Computed values

Crystal & Space group & Method & Activation energy of F's diffusion in the perfect crystal, in dynamics under a potential corrected by DFT [eV] & Log10 of F's tracer diffusion coefficient (or its upper limit) at 800 K in the perfect crystal, in dynamics under a potential corrected by DFT [cm²/s] & Log ionic conductivity of F (or its upper limit) at 800 K in the perfect crystal [log₁₀ of S/cm] \\
\hline
BaPb2F6 & P-3m1, #164 & PET-MAD corrected by r2SCAN+U, by classical dynamics & 0.27 & -4.86 & 0.25 \\